LC-ωPBE-D3(BJ)/SMD//B3LYP-D4 run on acid hydrolysis of the Si–O bond in the SiO2 cluster model SiF3-OSi(OH)3 by aqueous H3O⁺, plus 4 explicit H2O, etchant conc. 1 M, proceeding associatively (remark: this method missed its lab check; in ωB97M-V/SMD it lies below a neighboring minimum, so is no barrier from that side; probably too high, as the hydronium must stay beside the bond) finished: Gibbs free energy of the second transition state (H transfer) relative to the separated reactants at 25 °C = 32.0 kJ/mol
PBEsol ΔSCF on r²SCAN+rVV10 geometries run on surface-hydroxylated m-HfO2(-111) (2.3 OH_t and 2.3 OH_br per nm²), O atom (bonded to C, and to Hf of the surface) of intact adsorbed HCHO, surface coverage 0.76 nm⁻² (remark: not checked against measurements; a bond of the surface opens) finished: O 1s XPS chemical shift referenced to the O atom bonded to C in the free HCHO molecule = -3.70 eV
r²SCAN ΔSCF on HSE06 geometries run on HfO2 on (0001) GaN, N atom (bonded to 4 Ga at 1.91 to 2.00 Å; 2.0 Å from the defect's centre; 1.5 Å into the GaN from the interface at the Ga face (0001) of GaN) at a Ga dangling bond (backed by three N) (charge 0; spin moment 1 μB; 0.7 Å into the GaN from the interface at the Ga face (0001) of GaN) in a stack (remark: atoms' shifts narrowly missed their lab check; one small model of the interface; the mean of any spin-split line) finished: change in the same atom's N 1s binding energy on introducing the defect = -0.09 eV
r²SCAN+rVV10 run on bilayer of GaSe-type Ga2SSe (Se-Ga-Ga-S from the bottom) on GaSe in AbbA CaaC stacking, registry given bottom first, anions in caps, strained to a shared lattice constant a (remark: not checked against measurements) finished: calculated electronic band gap = 2.1 eV
PBEsol ΔSCF on HSE06 geometries run on (001) silicon with HfO2 over an interlayer of SiO2, O atom (bonded to 3 Hf at 2.04 to 2.16 Å; 2.2 Å from the defect's centre; 4.5 Å into the amorphous HfO2 from the SiO2/HfO2 interface nearest the channel's lower face) at an O vacancy (charge 0; 4.5 Å into the amorphous HfO2 from the SiO2/HfO2 interface nearest the channel's upper face) in a stack (remark: atoms' shifts narrowly missed their lab check; one small model of the interface; without the defect, a final state kept from drawing electrons into an empty level; a final state kept from drawing electrons into an empty level) finished: change in the same atom's O 1s binding energy on introducing the defect = -0.11 eV, initial-state component of the O 1s CLS vs. the same atom in the defect-free cell = -0.02 eV, O 1s ΔBE, final-state part (with defect minus without, same atom) = -0.09 eV
HSE06 ΔSCF on r²SCAN geometries run on amorphous InGaO_x (In/Ga = 1/1), Ga atom (with a share of the trapped electrons; neighbours O at 1.90, 1.90 and 1.97 Å; nearest metal In at 2.71 Å; 1.44 Å from the defect) at an O vacancy with one H 2.1 Å away (charge -1; as H on metal; the missing O was bonded to 1 In and 2 Ga; the metals nearest to the vacant site are Ga at 1.4 Å, In at 1.7 Å, Ga at 2.5 Å, Ga at 3.4 Å and Ga at 3.4 Å) (remark: not checked against measurements; a learned potential made the glass; the structure isn't a minimum in HSE06; metals trap two of the electrons, and in HSE06 such forms are almost never as stable as charge +1; without the cell's charged background, about 0.2 eV higher per unit of positive charge) finished: Ga 2p core-level binding energy shift relative to the Ga average in the defect-free film = -0.45 eV
r²SCAN+rVV10 run on polar o-phase (Pca21) Hf0.5Zr0.5O2 containing uncompensated O vacancies at a site concentration of 1.56%, +2% biaxially strained (111) film, disorder represented by a single Hf16Zr16O63 SQS, concerted polarization flip, polar and spacer layers exchanging roles (remark: not checked against measurements) finished: energy of the switched state referenced to the as-built state, dopants staying on the same sites = 4.5 meV per formula unit, c-axis spontaneous polarization, half the polarization change on switching = 48.9 μC/cm², spontaneous polarization Ps perpendicular to the film plane = 27.9 μC/cm²
HSE06 run on wurtzite GaN (P63mc), F on N's site next to Li on Ga's site, charge +1, spin 1/2, about Cs symmetry, nucleus: N with 3 Ga at 1.94 to 1.95 Å and 1 Li at 2.37 Å, with the most spin finished: a_iso(¹⁴N) = 27.5 MHz, dipolar hyperfine coupling T of ¹⁴N (A∥ = A_iso + 2T) = 35.8 MHz, ¹⁴N quadrupole coupling constant e²qQ/h = 4.38 MHz, EFG asymmetry parameter η = 0.04, atomic spin population (Voronoi partitioning) = 0.772 electrons, local s-channel spin population (PAW-sphere projection) = 0.020 electrons
r²SCAN+rVV10 run on polar o-ZrO2 co-doped on the cation sublattice with Ca (6.25%) and Mo (6.25%), stress-free, single Zr28Ca2Mo2O64 special quasirandom structure, collective polarization reversal through the nonpolar tetragonal intermediate (remark: not checked against measurements) finished: energy of the switched state referenced to the as-built state, dopants staying on the same sites = -8.0 meV per formula unit, c-axis spontaneous polarization, half the polarization change on switching = 52.2 μC/cm²
PBEsol on rescaled r²SCAN geometries run on Ru (P63/mmc), Mn-N pair (Mn on Ru's site and interstitial N), 96-site supercell, 3.35 Å apart, sharing 3 host neighbours, N beside 6 Ru (remark: not checked against measurements; the functionals find different magnetic states) finished: binding energy of the complex (positive if association is favoured) = 0.084 eV
r²SCAN run on amorphous InZnO_x (In/Zn = 1/1), O atom (bonded to 4 In; 3.09 Å from the defect) at interstitial H (charge -1; as a hydroxyl; nearest metals In at 2.6 Å, In at 2.7 Å, In at 3.2 Å, In at 3.2 Å and In at 3.4 Å) (remark: such values missed their lab check; a learned potential made the glass; it may ionize in a larger cell; metals trap two of the electrons, and in HSE06 such forms are almost never as stable as charge +1) finished: nuclear quadrupole coupling constant C_Q of ¹⁷O = 2.51 MHz, EFG asymmetry parameter η = 0.89
rev-vdW-DF2 run on antiparallel CaI2 bilayer undergoing an interlayer translation from the AbC AcB to the AbC BaC registry, stacking sequence read from the bottom up, capital letters denote anions (remark: not checked against measurements; sensitive to the choice of valence shells) finished: shear domain-wall energy per unit length in the FK model = 0.379 eV/nm, energy per unit length of a tensile strain soliton (FK model) = 0.599 eV/nm, tensile domain wall width (Frenkel-Kontorova model) = 4.60 nm
harmonic transition-state theory on optB88-vdW//rev-vdW-DF2 run on the reaction Ni(tmeda)Cl2* → NiCl2* + tmeda* on Al/Ni-terminated NiAl(110) precovered with 3.0 CH3CH(CH2)CH3 per nm², 1.64 nm² cell, tmeda: tetramethylethylenediamine (remark: the same calculation in rev-vdW-DF2 missed its lab check on clean surfaces' barriers; the path may rise further; only an estimate, as no saddle converged; may be too fast, as any rise to the separated fragments isn't counted) finished: log10 of the forward rate coefficient in s⁻¹ at 200 °C = 5.0, log10 of the forward rate coefficient in s⁻¹ at 300 °C = 6.3, log10 of the forward rate coefficient in s⁻¹ at 400 °C = 7.2
HSE06 run on C_O-H complex near the a-HfO2/a-InGaZnO4 interface, 1.0 Å into the a-InGaZnO4 from interface 2 (remark: one site in one model; includes a wider rearrangement of the stack; the passivant doesn't stay bonded at the defect; an unsure charge correction; not checked against measurements) finished: binding energy (positive if bound) relative to interstitial H 5.8 Å into the amorphous InGaZnO4, Fermi level at the VBM of amorphous InGaZnO4 = -0.76 eV, binding energy (positive if bound) relative to interstitial H 5.8 Å into the amorphous InGaZnO4, Fermi level at mid-gap of amorphous InGaZnO4 = -0.76 eV, binding energy (positive if bound) relative to interstitial H 5.8 Å into the amorphous InGaZnO4, Fermi level at the CBM of amorphous InGaZnO4 = -0.15 eV
r²SCAN run on wurtzite AlN (P63mc), Ge on Al's site next to Zn on Al's site, charge 0, atom: N with 1 Ge at 1.83 Å, 2 Al at 1.88 to 1.89 Å and 1 Zn at 2.06 Å, 1.8 Å from the defect finished: ground-state Bader charge of N = -1.99 e, change in N Bader charge relative to the perfect crystal = 0.42 e
harmonic transition-state theory on r²SCAN+rVV10//rev-vdW-DF2 run on the reaction AlCl3* → AlCl2* + Cl* on Al/Rh-terminated RhAl(110) precovered with 3.0 CH2CHCH2 per nm², 1.01 nm² cell (remark: the same calculation in rev-vdW-DF2 missed its lab check on clean surfaces' barriers; may be too fast, as any rise to the separated fragments isn't counted) finished: log10 of the forward rate coefficient in s⁻¹ at 200 °C = 5.3, log10 of the forward rate coefficient in s⁻¹ at 300 °C = 6.6, log10 of the forward rate coefficient in s⁻¹ at 400 °C = 7.6, log10 of the reactive sticking probability at 300 °C, assuming no blocking by the layer = 0.0
r²SCAN with half a core hole run on amorphous InGaO_x (In/Ga = 1/5), O atom (neighbours Ga at 1.84 Å (which has 4 O), Ga at 1.85 Å (4 O), In at 2.19 Å (6 O)), sample 8, generated by quenching, no defect introduced, smeared by 1 eV, energy axis anchored to the peak position measured for ZnO (remark: not checked against measurements; a learned potential made the glass) finished: X-ray absorption cross-section σ at O K-edge peak 1 of 2 = 1.11 Mb, O K-edge XANES peak height (absolute cross section, 2nd of 2 peaks) = 1.07 Mb
TASK run on H interstitial near where pseudomorphic Al0.5Ga0.5N meets the (0001) face of GaN, 0.1 Å into the Al0.5Ga0.5N from interface 2, the N face, (000-1), of GaN against Al0.5Ga0.5N, bonded to 1 Ga + 1 N at charge +1, bonded to 2 Al + 1 Ga at charge -1 (remark: one site in one model; shallow levels aren't counted) finished: lowest-energy charge state with the Fermi level at the GaN valence band edge = 1 e, most stable defect charge when the Fermi energy is at the bottom of the GaN conduction band = -1 e
HSE06-D3//r²SCAN+rVV10 run on EtOH adsorbed on hydroxylated MgO(111), with 13.1 bridging OH per nm², associative (non-dissociative) adsorption at 1.09 nm⁻² (remark: not checked against measurements) finished: adsorption energy (negative if bound) = -0.67 eV
RPBE run on diffusion of the pair of substitutional Al and a vacancy on Ta sites along the (0001) twin boundary in WC-type TaN (remark: not checked against measurements) finished: activation energy for migration along [11-20] = 3.26 eV, activation energy for migration along [-1100] = 3.26 eV
RPBE ΔSCF on r²SCAN+rVV10 geometries run on bare TiSi2 (001) substrate (C54 phase), surface Ti atom (bonded to 8 Si, and to P of the adsorbate; 0.1 Å below the adsorbate-free surface's top heavy atom) beside intact adsorbed PCl3, surface coverage 0.64 nm⁻² (remark: its lab check passed, but had no case like this; the thin slab distorts; the surface is metastable, as it has a lower form; its calibration, in a metal, may not carry over; at best metastable, as a reacted form is lower) finished: Ti 2p3/2 core-level binding energy relative to EF (calibrated against one experimental peak) = 453.45 eV
LAK on r²SCAN geometries run on amorphous In-Ga oxide (In:Ga = 3:1), Ga atom (neighbours O at 1.87, 1.87 and 1.93 Å; H at 1.54 Å; nearest metal In at 2.93 Å; 1.54 Å from the defect) at an O vacancy holding one H (charge 0; as H on metal; the missing O was bonded to 2 In and 1 Ga; nearest metals In at 2.0 Å, Ga at 2.2 Å, Ga at 2.9 Å, In at 3.3 Å and In at 3.6 Å) (remark: a learned potential made the glass; it may ionize in a larger cell; this form is never the stable one in HSE06) finished: l = 0 component of the spin population in the atom's PAW augmentation sphere = 0.009 electrons, p-orbital spin population in the atom's PAW sphere = 0.010 electrons, d-orbital spin population in the atom's PAW sphere = 0.002 electrons
r²SCAN+rVV10 run on Si(111), with one OH on each top Si atom, band of the Mo-Cl stretch of Cl bonded to Mo (mixed with the torsion of OH bonded to Si; skeletal bend at Mo bonded to Cl and three O; one mode per cell) at the reacting site after the step O-H* + MoO2Cl2 → O-MoO2Cl* + HCl, 1.2 nm² cell (remark: an idealized termination; the product may have lower forms) finished: mean internuclear distance r of the bonds taking part in the stretch = 2.252 angstrom, interatomic force constant along the bond axis, from the Cartesian Hessian = 16.9 eV/Å², proportion of the band due to the named motion = 44 %
HSE06 run on C interstitial near the interface of SiO2 on the (0001) and (000-1) faces of 4H-SiC, model 3, 3.6 Å into the 4H-SiC from interface 2, the C face, (000-1), of 4H-SiC against SiO2, bonded to 1 C + 3 Si at charge +2, bonded to 1 C + 3 Si at charge -2 (remark: one site in one model) finished: integrated spin density in charge state +2 = 0.00 μB, closest-neighbor bond length of the C atom, to another C, charge state +2 = 1.245 angstrom, IAO charge on the carbon atom (q = +2) = -0.55 e
r²SCAN ΔSCF on r²SCAN+rVV10 geometries run on pristine (0001) facet of hexagonal-phase La2O3, surface O atom (bonded to O and 3 La; 1.4 Å below the adsorbate-free surface's top heavy atom) beside reacted SF6 (split into F4S (on La) and 2 × F (on La)), surface coverage 0.83 nm⁻² (remark: its lab check passed, but had no case like this; the substrate's O line converged slowly; other products may be lower; a little less sure, as it converged slowly) finished: ΔEB(O 1s) relative to the substrate line = 3.03 eV, screening component of the substrate-referenced oxygen 1s binding-energy shift = 0.42 eV
HSE06 run on monoclinic ZrO2 (P21/c), Sc on Zr's site, net spin 2 μB at charge +1 and 1 μB at charge 0, in a metastable form at charge 0 (remark: the same atoms are lower as another defect; the host itself traps this carrier about as well) finished: (+/0) donor level above the valence band = 0.44 eV, (+/0) donor level below the conduction band = 4.85 eV
HSE06 on r²SCAN geometries run on amorphous InGaZnO4, Ga atom (neighbours O at 1.79, 1.84 and 1.85 Å; nearest metal Zn at 2.97 Å; 2.17 Å from the defect) at an O vacancy holding one H (charge 0; as H on metal; the missing O was bonded to 2 Ga and 2 Zn; nearest metals Zn at 1.7 Å, Zn at 2.0 Å, Ga at 2.2 Å, Ga at 2.4 Å and Zn at 3.4 Å) (remark: not checked against measurements; a learned potential made the glass; this method's Ga and In couplings were 30 to 70% too small in two measured radicals; the isotropic part lacks core polarization; this form is never the stable one in HSE06) finished: A_iso(⁶⁹Ga) = 648 MHz, ⁶⁹Ga principal HFCC (smallest in magnitude) = 591 MHz, principal value of A(⁶⁹Ga) with the second-largest magnitude = 599 MHz, principal ⁶⁹Ga hyperfine coupling constant of largest magnitude = 754 MHz
RPBE//r²SCAN+rVV10 run on initially bare 4H-SiC(11-20) after adsorption of 18.6 Cl per nm², removal of one surface atom as SiCl3(g), 1.07 nm² surface cell (remark: not checked against measurements; a rebuilt layer, which a real surface needn't reach; an upper bound) finished: removal energy at the easiest site found, with any ligands taken from the surface = -0.84 eV
HSE06 ΔSCF on r²SCAN+rVV10 geometries run on bare α-Al2O3(1-102), O atom (in C5H7O2; bonded to C, and to Al of the surface; accepting an H bond from O; one of 2 alike) of reacted acetylacetone (enol) (split into C5H7O2 (on Al) and H (on O)), coverage 0.82 per nm² (remark: not checked against measurements; other products may be lower) finished: shift in oxygen 1s binding energy from that of oxygen bonded to carbon in acetylacetone vapor = -0.28 eV
r²SCAN on HSE06 geometries run on β-gallia (C2/m), (In_Ga–Va_Ga) defect complex, charge -1, spin 1, on the Ga site with 4 O at a mean 1.84 Å and the Ga site with 6 O at a mean 2.00 Å, about Cs symmetry, nucleus: O with 4 Ga at 1.87 to 2.09 Å, 2.74 Å from the atom with the most spin, mean of 2 alike (remark: in a test radical the isotropic part was over 25% off the all-electron value) finished: a_iso(¹⁷O) = -2.71 MHz, electron–nuclear dipolar coupling constant T for ¹⁷O (A∥ = A_iso + 2T) = -2.91 MHz
r²SCAN + Boltzmann transport with a constant mean free path run on Lu7Pd2Te2 (Imm2), r2SCAN-relaxed structure, a < c < b (remark: this method missed its lab check; the bands' parts of the mean Hall coefficient nearly cancel, so unequal scattering could change even its sign; so anisotropic that a polycrystal's value can lie far from the mean) finished: normal Hall coefficient at 295 K (low field along a, negative for n-type conduction) = 10.1 ×10⁻¹⁰ m³/C, ordinary low-field Hall coefficient RH for B ∥ b at 295 K (negative for electrons) = -6.90 ×10⁻¹⁰ m³/C, weak-field ordinary Hall constant at 295 K for a c-axis field (positive if hole-like) = -5.23 ×10⁻¹⁰ m³/C, ordinary ⟨RH⟩ (295 K, B → 0, orientation average) = -0.664 ×10⁻¹⁰ m³/C
PBEsol run on titanium (P6_3/mmc), loosely packed step along the [1-100] direction on the (0001) facet, mean for Ti atoms coordinated by 8 atoms within 3.41 Å, non-reconstructed (1 1 -2 11) vicinal with terraces of width 8.0 Å, averaged over the alternating pair of single-height steps finished: outward relaxation perpendicular to the vicinal surface relative to the bulk-terminated position = -0.21 angstrom, mean signed deviation of bond lengths from their bulk values = -2.0 %, centre of the occupied d band (εd − EF) = -1.06 eV